Computed values

clean Mo(110), ordered monolayer of the phosphonic acid C12H27O3P (R-PO(OH)2 → RPO3H* + ½ H2, R = dodecyl), 4.77 × 10¹⁴ molecules/cm², 1 per cell | rev-vdW-DF2 (remark: this kind of calculation missed its lab check) | d_SAM (top uncoated-surface atom to top adsorbate atom, excl. H): 16.0 Å
clean Cu(100), ordered monolayer of the phosphonic acid C8H19O3P (R-PO(OH)2 → RPO3H* + ½ H2, R = octyl), 4.51 × 10¹⁴ molecules/cm², 2 per cell | rev-vdW-DF2 (remark: this kind of calculation missed its lab check) | d_SAM (top uncoated-surface atom to top adsorbate atom, excl. H): 11.2 Å